First-principles data

HSE run on orthorhombic perovskite ZrPbO3 (space group Pbam, no. 55), point defect H_i finished: nearest-neighbour H–O distance, charge state +1 = 0.96 Å, nearest-neighbour H–O distance, charge state -1 = 2.15 Å